DFT results

At the DFT-r2SCAN level, MgPt$_3$(SO$_4$)$_6$ (R3, rhombohedral) shows a ΔE$_f$ of -1.22 eV/atom.